Computed values

r2SCAN predicts that the point defect Ru_i in 4H-SiC (total magnetic moment 1 μB for q = +1 and 0 μB for q = 0, metastable configuration at q = +1) (remark: one charge is never the lowest (negative U); this method missed its lab check) has a (0/+1) charge transition level above the VBM of 1.13 eV and a (0/+1) charge transition level below the CBM of 1.48 eV.